{"formula": "Ag2Rh4Ir6Sb8Te7Se9", "sg": "P3, #143", "xc": "r²SCAN+rVV10", "formation enthalpy [eV atom⁻¹]": -0.4}
{"formula": "Pb2SnAs2", "sg": "R-3m, #166", "xc": "optB86b-vdW", "formation enthalpy [eV atom⁻¹]": 0.0}
{"formula": "CoBe8Ga", "sg": "R3m, #160", "xc": "DFT (r2SCAN)", "formation enthalpy [eV atom⁻¹]": -0.1}
{"formula": "ZnAl3ZrN5", "sg": "P2_1, #4", "xc": "DFT (r2SCAN)", "formation enthalpy [eV atom⁻¹]": -1.4}
{"formula": "stannite Cu2HgSiTe4", "sg": "I-42m", "xc": "DFT (r2SCAN)", "formation enthalpy [eV atom⁻¹]": -0.2}
{"formula": "Mo3N4", "sg": "Pnnm", "xc": "DFT (PBEsol)", "formation enthalpy [eV atom⁻¹]": -0.6}
{"formula": "MgZn2P2", "sg": "Fdd2, #43", "xc": "r²SCAN+rVV10", "formation enthalpy [eV atom⁻¹]": -0.4}
{"formula": "MnFe6Co2", "sg": "C2/m, #12", "xc": "DFT (r2SCAN)", "formation enthalpy [eV atom⁻¹]": 0.0}
{"formula": "AgZn3", "sg": "Pmm2, #25", "xc": "DFT (r2SCAN)", "formation enthalpy [eV atom⁻¹]": 0.0, "experiment": "AgZn3 (P63/mmc): formation enthalpy -21.8 kJ/mol (298 K)"}
{"formula": "Ag4PbNiO6", "sg": "P312, #149", "xc": "r²SCAN+U", "formation enthalpy [eV atom⁻¹]": -0.6}
{"formula": "Sc3Pd7Au2", "sg": "Cmmm, #65", "xc": "r²SCAN+rVV10", "formation enthalpy [eV atom⁻¹]": -0.9}
{"formula": "Sc3BN", "sg": "R-3m, #166", "xc": "DFT (r2SCAN)", "formation enthalpy [eV atom⁻¹]": -1.1}